Computed values

1. SiOCH, modeled as methylated amorphous SiO<sub>2</sub> with 2.8 Si-CH<sub>3</sub> and 1.4 OH per nm², reaction O-H* + Ta(NMe2)5 → O-Ta(NMe2)4* + HNMe2 (Ta(NMe2)5 = pentakis(dimethylamido)tantalum) at a full inhibitor layer of acetic acid (bound by AcOH + OH* → C2H3O2* + H2O; 0.7 per nm²), surface cell area 1.45 nm², p = 10 Pa: transition-state theory on r2SCAN+rVV10 (remark: not checked against measurements; one patch of a glass that a learned potential made; the slab may have a lower form; with estimated vibrations) log10 of the net rate per site in s⁻¹, ignoring competing reactions (150 °C) -5.8, log10 of the net rate per site in s⁻¹, ignoring competing reactions (250 °C) -5.0, log10 of the net rate per site in s⁻¹, ignoring competing reactions (350 °C) -4.5